* α-quartz SiO2, complex of fluorine substituting for oxygen and an oxygen monovacancy, charge 0, spin 1/2, about C1 symmetry, nucleus: F with 1 Si at 1.59 Å, part of the defect, 2.83 Å from the atom with the most spin: PBEsol on HSE06 geometries net spin on the atom (in its Voronoi cell) 0.013 electrons
* amorphous Ta2O5 surface bearing 4.7 OH groups per nm², bis(ethylcyclopentadienyl)ruthenium adsorbed on a full inhibitor layer of trimethoxy(propyl)silane (bound by Si(nPr)(OMe)3 + H* → SiC5H13O2* + CH4O; 1.6 per nm²), less one molecule per cell,, A = 1.27 nm² per cell: r2SCAN+rVV10 (remark: not checked against measurements; one patch of a glass that a learned potential made; the slab has a lower form) molecular adsorption energy (negative if bound) -1.17 eV